| Crystal | Symmetry | System | Functional | Computed E_g^dir [eV] |
|---|---|---|---|---|
| triclinic Sn2Pb5S7 | #2 | (001) surface, film 9.2 angstroms in thickness | SOGGA | 0.593 |
| monoclinic Zr3Sr2O8 | #12 | (110) surface, film 5.6 angstroms in thickness | HSE | 5.073 |
| monoclinic SnZrO4 | #15 | - | HSE | 5.303 |
| orthorhombic Sr3AsSb | #59 | - | GGA-PBEsol | 0.864 |